Simulation summary

| Crystal | Symmetry | Case | Method | Remark | Result |
|---|---|---|---|---|---|
| monoclinic CaBa2B2S6(100) surface | C2/m | 5.0-Å-thick slab | SevenNet-l3i5 (machine-learned potential) | - | E_surf 0.39 J m⁻² |
| MgZn3O4 | Pmc21 | N substituting for O (site 1 of 4), 12.5% N | r²SCAN | - | total spin magnetic moment of the cell 1 μ_B; largest local magnetic moment (spin contribution) 0.632 μ_B |
| K3H2GeNO3 | P-1 | Si substituting for Ge, 1 in 4 | HSE06 | - | lattice constant a 6.368 Å; unit-cell parameter b 6.691 Å; c-axis lattice parameter 7.214 Å; mean dopant–neighbour distance over the 4 closest atoms 1.672 Å; lattice volume change on a per-atom basis -1.165 % |
| cubic SnSc3(111) surface | Pm-3m | 10.3-Å-thick slab | PBEsol | - | E_vac − E_F 3.75 eV |
| tetragonal PdZr2H2 | I4/mmm | - | r2SCAN-L | doubtful: it includes the strain energy of another functional's geometry | formation enthalpy -0.57 eV/atom |
| monoclinic ScSb3Se3Te3 | Cm | V_Te (q = 0) defect (site 1 of 3), 30-atom supercell | HSE06+D3 | - | mean radial displacement of the defect's first coordination shell (positive outward) -0.126 Å; maximum host-atom displacement 0.389 Å |
| Al4YMg | - | slab cut parallel to the (100) plane, film thickness ca. 9 Å, Miller–Bravais indices {11-20} in the hexagonal parent, Cd substitution at the outermost Mg positions | PBEsol | - | average nearest-neighbor distance 2.791 Å; distance between the outermost atomic planes 7.095 Å; distance from a substituent to the closest unsubstituted atom of the slab 3.102 Å |
| monoclinic Hf2S3(010) surface | C2/m | 15.9-Å-thick slab | WC | - | theoretical bandgap energy 0.00 eV |
| orthorhombic Ti5Zr5Ge6 | Amm2 | Al_Ge defect (site 1 of 4), substituted fraction x = 1/12 | BEEF-vdW | - | density of states within about 0.4 eV of the Fermi energy 0.664 states/eV per atom |
| tetragonal GaHg2CuTe4 | I-42m | Ni_Cu defect, substituted fraction x = 1/4 | PBEsol | - | theoretical electronic gap between occupied and empty levels 0.000 eV |
| monoclinic CdClI | P21/m | two-dimensional crystal, N = 2 layers | r2SCAN+D3(BJ) | - | EA 3.46 eV |
| tetragonal PdFeNb2 | P4/mmm | Ni_Fe defect, 25% Ni-doped | r²SCAN | - | lattice constant a 2.807 Å; c-axis lattice parameter 7.634 Å; mean dopant–neighbour distance over the 12 closest atoms 2.700 Å; lattice volume change on a per-atom basis 0.029 % |